DFT results

Q: What does r2SCAN give for Ti5RhPt2 [P-4m2]?
A: The incompressibility is 189 GPa.

Q: What does r2SCAN+rVV10 give for C12H7LaN2O7 [Cc, monoclinic]?
A: The incompressibility is 33 GPa.

Task: estimate the r2SCAN result for intermetallic CaRh2Sn2 [P4/nmm, tetragonal].
Answer: incompressibility 106 GPa

Q: What does r2SCAN give for intermetallic CaAgSn [P-6m2, hexagonal]?
A: The incompressibility is 53 GPa.

Task: estimate the r2SCAN result for the copper titanium sulfide Cu3TiS4 [P-43m, cubic].
Answer: incompressibility 39 GPa

Task: estimate the r2SCAN result for KZrS2 [R-3m].
Answer: incompressibility 61 GPa

Q: What does r2SCAN+U give for the barium cerium iodide BaCeI4 [C2/c, monoclinic]?
A: The incompressibility is 20 GPa.

Q: What does r2SCAN give for intermetallic Y3Al11 [Immm, orthorhombic]?
A: The incompressibility is 81 GPa.

Q: What does r2SCAN give for LaBi2O6 [P-31m]?
A: The incompressibility is 110 GPa.

Task: estimate the r2SCAN result for SrRhAs2 [Cmcm].
Answer: incompressibility 84 GPa

Task: estimate the r2SCAN result for intermetallic BaAuZnGa2 [I-4m2, tetragonal].
Answer: incompressibility 59 GPa

Task: estimate the r2SCAN result for intermetallic Ni2TaGa [P6_3/mmc, hexagonal].
Answer: incompressibility 213 GPa

Task: estimate the r2SCAN result for intermetallic YMg3Ag4 [P4/mmm, tetragonal].
Answer: incompressibility 69 GPa

Task: estimate the r2SCAN result for the calcium yttrium copper silicide CaYCuSi3 [Fmmm, orthorhombic].
Answer: incompressibility 88 GPa

Q: What does r2SCAN give for intermetallic TiPdPb [F-43m, cubic]?
A: The incompressibility is 119 GPa.

Q: What does r2SCAN give for MnPd5Bi [P4/mmm]?
A: The incompressibility is 135 GPa.

Task: estimate the r2SCAN result for RbNbO3 [P-1].
Answer: incompressibility 45 GPa

Q: What does r2SCAN give for Ba3ScTi2O9 [P-3m1]?
A: The incompressibility is 151 GPa.

Q: What does r2SCAN give for VPt2Al4 [R-3m]?
A: The incompressibility is 159 GPa.

Q: What does r2SCAN give for intermetallic VPd4Pt4 [I4/mmm, tetragonal]?
A: The incompressibility is 230 GPa.

Task: estimate the r2SCAN+rVV10 result for SiTeS [P2_1/c, monoclinic].
Answer: incompressibility 14 GPa

Q: What does r2SCAN give for Sr3SF3 [R-3]?
A: The incompressibility is 52 GPa.

Q: What does r2SCAN give for intermetallic Pd4Cu3Zn2 [P-3m1, trigonal]?
A: The incompressibility is 164 GPa.

Task: estimate the r2SCAN+rVV10 result for the rubidium mercury palladium chloride Rb2Hg2PdCl8 [C2/m, monoclinic].
Answer: incompressibility 19 GPa

Q: What does r2SCAN give for the thallium scandium molybdenum oxide TlScMo2O8 [P-3m1, trigonal]?
A: The incompressibility is 38 GPa.

Task: estimate the r2SCAN result for intermetallic MnRhZn6 [Fm-3m, cubic].
Answer: incompressibility 123 GPa

Q: What does r2SCAN give for Ca2Ni7InP3 [I-4m2]?
A: The incompressibility is 137 GPa.

Q: What does r2SCAN+rVV10 give for C4H14CuK2N6O8 [P2_1/c, monoclinic]?
A: The incompressibility is 21 GPa.

Q: What does r2SCAN give for the magnesium silicide Mg2Si [P4/nmm, tetragonal]?
A: The incompressibility is 57 GPa.
In the lab, Mg2Si (Fm-3m) shows a bulk modulus of 55 GPa (Voigt average from measured stiffnesses).

Task: estimate the r2SCAN result for Heusler Ru2CrSn.
Answer: incompressibility 220 GPa

Q: What does r2SCAN+rVV10 give for the calcium copper antimonide Ca2CuSb2 [Cmc2_1, orthorhombic]?
A: The incompressibility is 40 GPa.

Q: What does r2SCAN give for KNd2NbO6 [C2/m]?
A: The incompressibility is 109 GPa.